monoclinic ZrO2 (P2_1/c, no. 14), tellurium on the oxygen site, charge -1, spin 1/2, on the O site with 3 Zr at a mean 2.09 Å, about C1 symmetry, nucleus: Zr with 7 O at 2.04 to 2.39 Å and 1 Te at 3.41 Å, 4.12 Å from the atom with the most spin
functional: DD-PBE0 on HSE06 geometries
remark: hardly checked against measurements for such a metal; the orbital term is left out, and may be large; the isotropic part lacks core polarization
⁹¹Zr anisotropic hyperfine coupling constant b (A∥ = a + 2b): 0.84 MHz

HfZrO4 (Pc, no. 7), cobalt on the hafnium site, polar orthorhombic phase, Hf and Zr in alternate (001) planes, charge -2, spin 3/2, about C1 symmetry, nucleus: Zr with 7 O at 1.98 to 2.29 Å, 3.6 Å from the atom with the most spin
functional: r2SCAN on HSE06 geometries
remark: hardly checked against measurements for such a metal; the isotropic part lacks core polarization; in a test radical the isotropic part was over 25% off the all-electron value
⁹¹Zr anisotropic hyperfine coupling constant b (A∥ = a + 2b): 0.21 MHz